DFT results

the dissociation of adsorbed MoO2Br2 into adsorbed MoO2Br and Br on CH3-precovered Mo(321) (7.2 CH3 per nm²) (1.11 nm² of surface per periodic cell) was studied in optB88-vdW//rev-vdW-DF2 (remark: the same calculation in rev-vdW-DF2 missed its lab check on clean surfaces' barriers; the layer rearranges into a higher form than its reference, and a lower one may exist; the search may have missed a lower arrangement of the layer; further bonds break past the saddle), where its energy barrier for the surface reaction from the adsorbed initial state equals 0.65 eV and its transition-state energy referenced to the vapor-phase reactant equals -2.84 eV.
the reaction Si2H6* → SiH3SiH2* + H* on Si-terminated PtSi(011) (axes b < a < c) precovered with 3.8 CH2CHCH2 per nm² (1.58 nm² cell) was studied in r2SCAN+rVV10//rev-vdW-DF2 (remark: the same calculation in rev-vdW-DF2 missed its lab check on clean surfaces' barriers; the saddle has no imaginary mode on a rigid slab; the barrier may be too low, as DFT didn't follow the whole path), where its energy barrier for the surface reaction from the adsorbed initial state equals 0.56 eV, its reverse activation barrier from the separately adsorbed products equals 1.19 eV and its transition-state energy referenced to the vapor-phase reactant equals 0.18 eV.
*CH3CCH → *CH3CC + *H on the Si/Ti-terminated Ti5Si3(0001) facet was studied in r2SCAN+rVV10//rev-vdW-DF2 (remark: the same calculation in rev-vdW-DF2 missed its lab check; run without spin, with rev-vdW-DF2's change with spin added; the program warned about an electronic state), where its energy barrier for the surface reaction from the adsorbed initial state equals 1.24 eV and its transition-state energy referenced to the vapor-phase reactant equals -3.33 eV.
the dissociation of Ru(PF3)5* into Ru(PF3)4* and PF3* on the Ru(0001) surface precovered with PF3 at 1.9 nm⁻² (1.59 nm² of surface per periodic cell) was studied in RPBE//rev-vdW-DF2 (remark: the saddle is mainly another motion than the bond's breaking; further bonds break past the saddle; the reactant is unbound in this method, so this means little), where its energy barrier for the surface reaction from the adsorbed initial state equals 1.62 eV.
Within optB88-vdW//rev-vdW-DF2, the reaction CHCHCCH(O)CH2CHCC* → CHCHCCHO* + CH2CHCC* on Rh(100) (remark: the same calculation in rev-vdW-DF2 missed its lab check) is found to have an energy barrier for the surface reaction from the adsorbed initial state of 0.61 eV.
Within r2SCAN+rVV10//rev-vdW-DF2, the reaction Co(Me-amd)2* → Co(Me-amd)* + Me-amd* on Si-terminated CoSi2(111) precovered with 8.1 Cl per nm² (1.49 nm² cell, Me-amd: N,N'-dimethylacetamidinate) (remark: the same calculation in rev-vdW-DF2 missed its lab check on clean surfaces' barriers; the surface itself rearranges; includes a transfer of charge that depends on the cell, and is probably overstated; the layer rearranges into a higher form than its reference, and a lower one may exist; only an estimate, as no saddle converged; may be bound too weakly, as this method favours another spin) is found to have an energy barrier for the surface reaction from the adsorbed initial state of 3.09 eV.
the reaction Ti(CH3)2Cp2* → Ti(CH3)Cp2* + CH3* on Si-terminated C54-TiSi2(111) precovered with 17.6 Ti per nm² (1.82 nm² of surface per periodic cell) was studied in r2SCAN+rVV10//rev-vdW-DF2 (remark: the same calculation in rev-vdW-DF2 missed its lab check on clean surfaces' barriers; the program warned about an electronic state; it may split as it lands; a lower path, on which other bonds change too, may exist; only an estimate, as no saddle converged), where its energy barrier for the surface reaction from the adsorbed initial state equals 0.45 eV.
Within rev-vdW-DF2, the Si3H8* → SiH3SiHSiH3* + H* reaction on CO-precovered (6.2 CO/nm²) RuSi(110) of CsCl type with Ru/Si termination (0.97 nm² of surface per periodic cell) (remark: this method missed its lab check on clean surfaces' barriers; it may split as it lands; the barrier may be too high, as the path starts above the reactants' lowest state) is found to have an energy barrier for the surface reaction from the adsorbed initial state of 0.84 eV.
Within optB88-vdW//rev-vdW-DF2, the reaction AlH3(N(CH3)3)* → AlH3* + N(CH3)3* on Al/Rh-terminated RhAl(110) precovered with 15.8 Rh per nm² (1.01 nm² of surface per periodic cell) (remark: the same calculation in rev-vdW-DF2 missed its lab check on clean surfaces' barriers; an adsorbed state may be short-lived; it may split as it lands; only an estimate, as no saddle converged) is found to have an energy barrier for the surface reaction from the adsorbed initial state of 1.75 eV.
Within rev-vdW-DF2, hydrogen loss from adsorbed CH3NH (CH3NH* → CH2NH* + H*) on the Mo/Si-terminated (110) slab of tetragonal MoSi2 (remark: this method missed its lab check) is found to have an energy barrier for the surface reaction from the adsorbed initial state of 0.92 eV.
Within r2SCAN+rVV10//rev-vdW-DF2, the loss of one O atom from adsorbed CHCO to the Ir(100) surface, leaving CHC* and O* (remark: the same calculation in rev-vdW-DF2 missed its lab check) is found to have an energy barrier for the surface reaction from the adsorbed initial state of 1.57 eV.
Within optB88-vdW//rev-vdW-DF2, the reaction Al(CH3)2Cl* → Al(CH3)Cl* + CH3* on Al-terminated RuAl(100) precovered with 6.5 CH3 per nm² (1.07 nm² cell) (remark: the same calculation in rev-vdW-DF2 missed its lab check on clean surfaces' barriers; an adsorbed state may be short-lived; the saddle has no imaginary mode on a rigid slab; the layer rearranges into a higher form than its reference, and a lower one may exist) is found to have an energy barrier for the surface reaction from the adsorbed initial state of 1.49 eV.
the reaction Hf(CH3O)(MeCp)2(CH3)* → Hf(cyclo[C(CH2)CHCHCHCH])(CH3O)(MeCp)(CH3)* + H* on Hf/N-terminated HfN(100) was studied in RPBE//rev-vdW-DF2 (remark: the reactant is unbound in this method, so this means little), where its energy barrier for the surface reaction from the adsorbed initial state equals 1.42 eV.
the reaction SiH(CH3)3* → Si(CH3)3* + H* on Pt(111) was studied in optB88-vdW//rev-vdW-DF2 (remark: the same calculation in rev-vdW-DF2 missed its lab check; the path may rise further; it probably has a faster way to split; only an estimate, as no saddle converged), where its energy barrier for the surface reaction from the adsorbed initial state equals 0.54 eV and its transition-state energy referenced to the vapor-phase reactant equals -0.09 eV.
the elementary step *Al(N(CH3)2)F → *Al(N(CH3)2) + *F on the Al termination of NiAl(100) was studied in rev-vdW-DF2 (remark: this method missed its lab check), where its energy barrier for the surface reaction from the adsorbed initial state equals 0.55 eV.
Within rev-vdW-DF2, *AlHI → *AlH + *I on Ni2Al3(10-11) (Al-terminated) (remark: this method missed its lab check; the saddle has no imaginary mode on a rigid slab) is found to have an energy barrier for the surface reaction from the adsorbed initial state of 0.17 eV.